compound & symmetry & case & functional & remark & result \\
\hline
HfPdAgIn & F$\bar{4}$3m & silicon substituting for indium, 1 in 8 & r2SCAN meta-GGA & - & N(E) within ~0.4 eV of E$_{F}$ 0.341 states/eV per atom \\
Ti$_{3}$FeAl$_{3}$Si$_{2}$ & P$\bar{6}$2m & - & SCAN & - & N(E) within ~0.4 eV of E$_{F}$ 0.672 states/eV per atom \\
fluorite-type PtAl$_{2}$ & Fm$\bar{3}$m & zinc substituting for platinum, 6.25% Zn & SOGGA11 & - & N(E) within ~0.4 eV of E$_{F}$ 0.374 states/eV per atom \\
Pt$_{2}$AuCu & P6$_{3}$/mmc & - & DFT (PBEsol) & - & N(E) within ~0.4 eV of E$_{F}$ 0.637 states/eV per atom \\
HfTiSSe$_{2}$Te & Pm & - & rev-vdW-DF2 & - & N(E) within ~0.4 eV of E$_{F}$ 0.311 states/eV per atom; alloy formation enthalpy from the Pm parent compounds Hf$_{2}$SSe$_{2}$Te and Ti$_{2}$SSe$_{2}$Te 3.761 meV atom⁻¹ \\
MoP & P3m1 & - & DFT-LDA & - & N(E) within ~0.4 eV of E$_{F}$ 0.408 states/eV per atom \\
Ca$_{3}$Ag$_{2}$Al$_{9}$ & C2/m & mercury substituting for aluminum (8-fold site), 1 in 18 & MS-PBEl & - & N(E) within ~0.4 eV of E$_{F}$ 0.249 states/eV per atom \\
Zr$_{7}$C$_{3}$N$_{4}$ & C2/m & neutral nitrogen self-interstitial, 42-atom cell & r2SCAN+SOC & - & N(E) within ~0.4 eV of E$_{F}$ 0.248 states/eV per atom \\
Mg2Pt & I4/mcm & Mn substituting for Mg, 1 in 16 & HSE06 hybrid DFT & - & N(E) within ~0.4 eV of E$_{F}$ 0.263 states/eV per atom; near-E$_{F}$ spin polarization -3.87 %; total magnetic moment per cell 4.696 μ_B; maximum atom-resolved spin moment 4.523 μ_B \\
BaLaAl2O6 & Fm-3m & neutral La vacancy, 40-atom cell & DFT (PBEsol) & - & N(E) within ~0.4 eV of E$_{F}$ 0.746 states/eV per atom \\
Ta3B4 & Immm & S substituting for B (3-fold site), 1 in 20 & DFT-LDA & - & N(E) within ~0.4 eV of E$_{F}$ 0.306 states/eV per atom \\
Y4CoGa3 & Pmm2 & neutral Co-on-Ga antisite (site 2 of 3), 32-atom cell & DFT (PBEsol) & - & N(E) within ~0.4 eV of E$_{F}$ 1.002 states/eV per atom \\
Pt$_{6}$Cu$_{5}$ & P1 & - & HSE06 hybrid DFT & - & N(E) within ~0.4 eV of E$_{F}$ 0.454 states/eV per atom \\
Zr$_{2}$Ru$_{3}$In & P4/mmm & - & DFT (PBEsol) & - & N(E) within ~0.4 eV of E$_{F}$ 0.429 states/eV per atom \\
CaZrCu$_{2}$ & P4/mmm & neutral copper vacancy, 32-atom cell & vdW-DF2 & - & N(E) within ~0.4 eV of E$_{F}$ 0.854 states/eV per atom \\
ordered ScSe$_{0.25}$S$_{0.75}$ & Cmmm & bromine substituting for sulfur (site 1 of 2), 1 in 12 & r2SCAN+SOC & - & N(E) within ~0.4 eV of E$_{F}$ 0.532 states/eV per atom \\
Ti4NbMoSi2 & Pm & - & DFT (PBEsol) & - & N(E) within ~0.4 eV of E$_{F}$ 1.225 states/eV per atom; alloy formation enthalpy from the P$\bar{4}$m2 parent compounds Nb$_{5}$MoSi$_{2}$ and Ti$_{5}$MoSi$_{2}$ -1.756 meV atom⁻¹ \\
rock-salt CdSe & - & tin substituting for selenium, 1 in 16 & r2SCAN meta-GGA & doubtful: the average over energy may be far from the value at the Fermi level itself, and can even change the other way & N(E) within ~0.4 eV of E$_{F}$ 0.268 states/eV per atom \\
SrLaGe$_{4}$ & I$\bar{4}$m2 & - & r2SCAN+SOC & - & N(E) within ~0.4 eV of E$_{F}$ 0.319 states/eV per atom \\
BaCaTa$_{2}$O$_{6}$ & P4/mmm & neutral fluorine interstitial defect, 30-atom cell & r2SCAN+rVV10 & - & N(E) within ~0.4 eV of E$_{F}$ 0.224 states/eV per atom \\
Ca$_{3}$Pt$_{2}$Ga$_{9}$ & C2/m & magnesium substituting for calcium (16-fold site), 1 in 6 & r2SCAN meta-GGA & - & N(E) within ~0.4 eV of E$_{F}$ 0.285 states/eV per atom \\
TiTaSn$_{4}$ & I4/mcm & - & rev-vdW-DF2 & - & N(E) within ~0.4 eV of E$_{F}$ 0.678 states/eV per atom \\
VMo$_{2}$TaS$_{8}$ & Pmm2 & - & rVV10 & - & N(E) within ~0.4 eV of E$_{F}$ 0.549 states/eV per atom \\
Ti$_{3}$AlC$_{2}$ & P6$_{3}$/mmc & platinum substituting for aluminum, 1 in 8 & r2SCAN meta-GGA & - & N(E) within ~0.4 eV of E$_{F}$ 0.351 states/eV per atom \\
ZrReSe4 & P-1 & neutral Se interstitial, 36-atom cell & vdW-DF3-opt1 & - & N(E) within ~0.4 eV of E$_{F}$ 0.423 states/eV per atom \\
Ti$_{2}$MoNi & P4/mmm & - & r2SCAN meta-GGA & - & N(E) within ~0.4 eV of E$_{F}$ 0.870 states/eV per atom \\
TaNb3W4 & Pmmm & Mo substituting for W (next to 8 Nb), 25% Mo & rMS-RPBEl & - & N(E) within ~0.4 eV of E$_{F}$ 0.722 states/eV per atom \\
CsBiN & C2/m & carbon substituting for nitrogen, 1 in 8 & r2SCAN meta-GGA & - & N(E) within ~0.4 eV of E$_{F}$ 0.491 states/eV per atom \\
MoW$_{2}$Pt$_{6}$Cu$_{3}$ & Cmmm & - & HSE06 hybrid DFT & - & N(E) within ~0.4 eV of E$_{F}$ 0.378 states/eV per atom \\
Hf$_{5}$Ti$_{2}$C$_{3}$N$_{4}$ & R3m & - & optB88-vdW & - & N(E) within ~0.4 eV of E$_{F}$ 0.279 states/eV per atom \\
Ba2Zn3In4Sn & P-4m2 & Sr substituting for Ba, 25% Sr & rev-vdW-DF2 & doubtful: the k-mesh, or the interpolation on it, may be too coarse & N(E) within ~0.4 eV of E$_{F}$ 0.356 states/eV per atom \\
Ba$_{4}$As & I4/m & - & WC & - & N(E) within ~0.4 eV of E$_{F}$ 0.856 states/eV per atom \\